DFT results

crystal; case; functional; remark; result
zircon (ZrSiO4); nearest-neighbor F_O–V_O pair, charge +3, atom: O with 2 Si at 1.69 to 1.72 Å and 2 Zr at 2.38 to 2.53 Å, 1.7 Å from the defect; HSE06 ΔSCF on r2SCAN geometries; such values missed their lab check; O 1s core-level shift relative to the perfect crystal 2.96 eV
Si(100)-(2×1), with one H on each dimer atom; "Cl atom (bonded to Mo; Cl-Mo 2.27 Å) of intact adsorbed MoOCl4, coverage 0.85 per nm²"; HSE06 ΔSCF on r2SCAN+rVV10 geometries; "its lab check passed, but had no case like this; partly dissociated, with a bond stretched by over 18%; at best metastable, as a reacted form is lower; a bond of the surface opens"; Cl 2p3/2 binding energy (referenced to the vacuum level of the adsorbate-free surface, calibrated to one measured line) 203.04 eV
hydroxylated MgO(111) surface (13.1 bridging OH per nm²) after substitution of 13.1 OH per nm² with Cl; reaction OH(surface) + HCl(g) → Cl(surface) + H2O(g), 0.92 nm² cell; r2SCAN+rVV10; "not checked against measurements; a rebuilt layer, which a real surface needn't reach"; incremental reaction energy, averaged from 9.8 per nm² up to this coverage 0.38 eV
GeH4 adsorbed at a hydroxylated β-Ga2O3(010) surface with 5.8 singly coordinated and 5.8 bridging OH per nm²; coverage 0.73 per nm², intact; ωB97M-V//r2SCAN+rVV10; not checked against measurements; adsorption energy E_ads (negative = exothermic) -0.37 eV